First-principles data

rev-vdW-DF2 gives NH$_{2}$NH adsorbed on Mo(110) with a precoverage of 2.7 CH$_{2}$CHCH$_{2}$ nm⁻² (slab area 1.12 × 10⁻¹⁴ cm² per cell) a shortest bond from adsorbate N to surface Mo of 2.15 Å, a N-H bond length within the adsorbate of 1.03 Å and a N-N bond length within the adsorbate of 1.46 Å.